Li6NBr3 [No. 225], at 12 GPa
functional: GGA-PBE
calculated Eg^dir: 2.533 eV

GaTe, sheet, -1.2% biaxial strain in its plane
functional: LDA
calculated Eg^dir: 2.143 eV

Y2HfTiO7 [No. 8], +1% biaxial strain in the (100) plane
functional: GGA-PBE
calculated Eg^dir: 4.339 eV

CsTlIF2 [No. 44]
functional: r2SCAN+D3(BJ)
calculated Eg^dir: 2.457 eV